Simulation summary

compound; symmetry; system; theory; cell volume per atom [Å³/atom]
Ba₄Zr₃TiO₁₂; P4/mmm, #123; -; r2SCAN; 14
CsRbZn2SbP; P-3m1; -; AM05; 31
perovskite LaLuO₃; -; -1.2% biaxial strain in the (100) plane; PBEsol; 14
HfZrTiN₂; Cm, #8; -; r2SCAN; 13
AlAsSSe₃; P1, #1; -0.8% uniaxial strain along [010]; OFR2; 26
Cd5BeS5Te; P3m1; -; HSE06; 25
Mg3Sn3Se2Te4; C2/m; +3% uniaxial strain along [001]; r2SCAN; 29
Sc₃AgZn₂; P3̄m1, #164; -; MS-B86bl; 19
NbCoGe; Pnma; +1.5% uniaxial strain along [001]; PBEsol; 14
In₃GaSb₄Se₄Te₈; Pm, #6; -; rev-vdW-DF2; 30
Pb₃SnHf₂O₉; P4/mmm, #123; at 1.5 GPa; r2SCAN; 14
AgAlPbSe₄; I4̄, #82; -; r2SCAN; 28